First-principles data

formula  symmetry  method  result
NaTlIBr  R3m  r2SCAN+rVV10  average Bader charge of Na 0.87 e; average Bader charge of Tl 0.62 e; average Bader charge of I -0.70 e; average Bader charge of Br -0.79 e
V2O3  P1  r2SCAN+U  elastic stiffness constant C45 -8.4 GPa; elastic stiffness constant C46 -3.5 GPa; elastic stiffness constant C56 -2.8 GPa
cyclotriborazane (B3N3H12)  -  r2SCAN+rVV10  electron DOS mass m_de 2.4 m0; electron effective density of states (Nc) at 300 K 9.3e+19 cm^-3; splitting between the lowest and second-lowest conduction bands 0.12 eV; effective hole mass 2.7 m0; valence band DOS mass 2.7 m0; N_V (300 K) 1.1e+20 cm^-3
Ba3Ca2Au3  Cmcm  r²SCAN  average volume per atom 35.0 Å³/atom